Simulation summary

With r²SCAN+rVV10, we obtain for a top Hf atom (originally bonded to 5 O) carrying 1 CF3COO (the surface has 1 H on its O atoms) on bare a-HfO2 (1.19 nm² slab cell) (remark: one patch of a glass that a learned potential made) a net Bader charge on the Hf atom of 2.73 e, an overall QTAIM (Bader) charge of the ligands of -0.76 e, an outward relaxation of the Hf atom of 0.10 angstrom, a shortest bond length between the Hf atom and the surface of 2.03 angstrom and a number of unbroken bonds between the Hf atom and the surface of 5.